Simulation summary

Cd4ZnSeTe4 (space group I-4m2, tetragonal), point defect Te(Cd)⁰ (next to 2 Se and 2 Te), 30-atom cell, from the pure elements; optB88-vdW (remark: doubtful: it includes the strain energy of another functional's geometry); defect formation enthalpy ΔHf 2.64 eV
Ti4Ta3NbC8 (space group P-1, triclinic), point defect Nb(Ta)⁰ (site 1 of 2), 32-atom cell, from the pure elements; r2SCAN; defect formation enthalpy ΔHf 0.21 eV
LiF (space group I4/mmm, tetragonal), point defect V(Li)⁰, under -1.6% of biaxial strain in the (001) plane, 32-atom cell, F-rich; SevenNet-0 (machine-learned potential); defect formation enthalpy ΔHf -0.15 eV
Sc2IrNi3 (space group R-3m, rhombohedral), point defect V(Ni)⁰, 24-atom cell, from the pure elements; MACE-MPA-0 (machine-learned potential); defect formation enthalpy ΔHf 1.92 eV
HfNbTi2O8 (space group C222, orthorhombic), point defect V(O)⁰ (next to 1 Hf, 1 Nb and 1 Ti), 36-atom cell, from the pure elements; r2SCAN; defect formation enthalpy ΔHf 5.94 eV
Sr2AgGe2 (space group C2/m, monoclinic), point defect Ge(i)⁰, 30-atom cell, from the pure elements; HSE06 (remark: doubtful: it includes the strain energy of another functional's geometry); defect formation enthalpy ΔHf 1.66 eV
Y4C2Te (space group P2_1/m, monoclinic), point defect V(Y)⁰ (14-fold site), 28-atom cell, from the pure elements; HSE06 (remark: doubtful: it includes the strain energy of another functional's geometry); defect formation enthalpy ΔHf 2.51 eV
Co3Ag2Al3 (space group C2, monoclinic), point defect Al(Ag)⁰ (next to 2 Ag, 6 Al and 4 Co), 32-atom cell, from the pure elements; AM05 (remark: doubtful: it includes the strain energy of another functional's geometry); defect formation enthalpy ΔHf -0.49 eV